First-principles data

1. Q³ α-cristobalite SiO2(101) surface (4.9 SiOH nm⁻²), band of the Si-O stretch of OH bonded to Si (the lower in wavenumber of 2 such; one mode per cell) at the reacting site before the step O-Hf(C5H5)(NMe2)2* → O-HfH(C5H5)(NMe2)* + MeN=CH2 (earlier: HfCp(NMe2)3 binds at O-H and loses NMe2 as HNMe2), 1.6 nm² cell: r2SCAN+rVV10 (remark: such values missed their lab check in r2SCAN+rVV10) harmonic vibrational frequency 907 1/cm, harmonic frequency with H replaced by D 906 1/cm
2. non-crystalline Ta2O5, one triplet O2 molecule, at one cell's bottleneck, in a ring of 6 Ta and 6 O atoms, centred 1.67 Å from the nearest atom of the undisturbed glass, closest contact O to O 2.32 Å: r2SCAN+rVV10 (remark: not checked against measurements; a learned potential made the glass; bonds of the glass change; the search can miss sites where the gas takes an electron or reacts) E_a for permeation (highest transition state on the easiest route through the glass vs. the free gas) 1.99 eV, activation energy for diffusion, from the most stable site to the top of the easiest path through the glass 2.06 eV, permeation-barrier zero-point correction ΔE_ZPE 0.06 eV
3. F-terminated m-HfO2(-111) (18.3 F nm⁻²), reaction Hf* + CO(g) → Hf(CO)* at a top Hf atom (originally bonded to 6 F; already out on the surface, 6.3 Å from its lattice site), in a rebuilt form of the surface, 1.31 nm² cell: RPBE//r2SCAN+rVV10 (remark: not checked against measurements; a state may be metastable; the surface has many rebuilt forms, and lower ones may exist; the surface is metastable, as it has a lower form) reaction energy of ligand uptake 0.35 eV
4. rutile GeO2, Cu_Ge, charge -2, spin 1/2, about C2h symmetry, nucleus: Ge with 6 O at 1.79 to 1.93 Å, 3.44 Å from the atom with the most spin, mean of 4 alike: r2SCAN on HSE06 geometries (remark: the isotropic part lacks core polarization) ⁷³Ge Fermi contact hyperfine interaction 7.03 MHz, ⁷³Ge axial hyperfine parameter b (defined by A∥ = a + 2b) -0.07 MHz
5. β-ZrF4(100) plus one ZrF4 formula unit, ligand transfer F* + AlCl(CH3)2 → Cl* + AlF(CH3)2, which hands Cl to the added Zr atom (originally bonded to 6 F), 1.54 nm² cell: r2SCAN+rVV10 ZPE correction to E_ads before reaction 0.06 eV, zero-point vibrational energy correction to the overall reaction energy, separated reactants to separated products 0.01 eV
6. B diffusion along the Σ3 (112)[1-10] symmetric tilt grain boundary in bcc W: RPBE (remark: the same calculation in r2SCAN missed its lab check) diffusion activation energy along [1-10], including any defect formation 2.33 eV, diffusion activation energy along [11-1], including any defect formation 2.67 eV, activation energy difference relative to bulk diffusion, along the easiest direction 0.77 eV, effective boundary activation energy with segregation, Q_gb + E_seg, minus the bulk activation energy (lowest-Q direction) -0.78 eV
7. θ-TaN(0001), with a full layer of NH in the places of the next N, Cl atom (in Cl3Ta; bonded to Ta; accepting an H bond from N; Cl-Ta 2.51 Å) of the adsorbed product of the step N-TaCl4* + H → N-TaCl3* + HCl (earlier: TaCl5 binds at N-H and loses Cl as HCl), coverage 1.12 per nm²: r2SCAN ΔSCF on r2SCAN+rVV10 geometries (remark: not checked against measurements; an idealized termination; the program warned about the relaxation's electronic state; the slab is probably too thin, so it may be 0.4 eV off; the product may have lower forms) ΔE_B(Cl 2p3/2) + Φ(adsorbate-free surface), relative to the average over 5 Cl bonded to Ta in gaseous TaCl5 -5.62 eV, initial-state part of the Cl 2p3/2 shift (relative to Cl bonded to Ta in gaseous TaCl5, a mean over 5 such atoms, after adding the adsorbate-free surface's work function) -4.02 eV, final-state (screening) part of the Cl 2p3/2 shift (relative to Cl bonded to Ta in gaseous TaCl5, a mean over 5 such atoms, after adding the adsorbate-free surface's work function) -1.60 eV
8. Ga1 P1 in F-43m, As substituting for Ga at an undissociated screw dislocation, Burgers vector 1/2⟨110⟩, line along ⟨110⟩, core structure: glide set, reconstructed with a double period, one defect per 15.4 Å of line: r2SCAN (remark: this method missed its lab check in Si) defect–dislocation interaction energy at E_F = E_g/2 above the VBM, attraction counted as positive, charge 0 at the core and +1 in bulk 1.53 eV, dislocation binding energy of the defect with charge +2, positive if attractive 1.50 eV, dislocation binding energy of the defect with charge +1, positive if attractive 1.28 eV, dislocation binding energy of the defect with charge 0, positive if attractive 1.47 eV, dislocation binding energy of the defect with charge -1, positive if attractive 2.21 eV
9. monoclinic ZrO2 in P21/c, Cl on O's site next to interstitial F, charge -1, spin 1/2, on the O site with 3 Zr at a mean 2.09 Å, about C1 symmetry, nucleus: Zr with 6 O at 2.12 to 2.30 Å and 1 Cl at 2.48 Å, with the most spin: DD-PBE0 on HSE06 geometries (remark: hardly checked against measurements for such a metal; much of the isotropic part may be the PAW potential's error; the isotropic part is numerically unsure by about 3 MHz; the orbital term is left out, and may be large; the isotropic part lacks core polarization) a_iso(⁹¹Zr) 80.5 MHz
10. reaction Si2Cl6* → 2 SiCl3* on Mo/Si-terminated tetragonal MoSi2(110): optB88-vdW//rev-vdW-DF2 (remark: the same calculation in rev-vdW-DF2 missed its lab check; the barrier may be too low, as DFT didn't follow the whole path; it probably has a faster way to split) E_TS − E_IS, with the adsorbed reactant as initial state 0.25 eV, apparent activation energy relative to the gas-phase reactant -1.86 eV
11. Ru(C6H6)(chd) adsorbed on Al-terminated RuAl(100) precovered with 6.2 CH3 per nm², 1.61 nm² cell, chd: 1,3-cyclohexadiene: r2SCAN+rVV10//rev-vdW-DF2 (remark: the same calculation in rev-vdW-DF2 missed its lab check on clean surfaces) adsorption energy ΔE_ads (exothermic negative) -0.88 eV, adsorption energy relative to that on the clean surface (positive = destabilized) -0.21 eV
12. monoclinic HfO2 in P21/c, Nb on Hf's site next to interstitial N, charge -1, spin 1/2, about C1 symmetry, nucleus: Nb with 7 O at 2.00 to 2.33 Å and 1 N at 2.10 Å, part of the defect and with the most spin: PBEsol on HSE06 geometries (remark: transition-metal guests' couplings missed their lab check; this charge is never the stable one; the orbital term is left out, and may be large) anisotropic hyperfine constant b of ⁹³Nb (A∥ = a + 2b) -82.6 MHz